Computed values

Task: estimate the r2SCAN+rVV10 result for Th2LuTe7 [P21/m, #11].
Answer: formation energy -1.27 eV/atom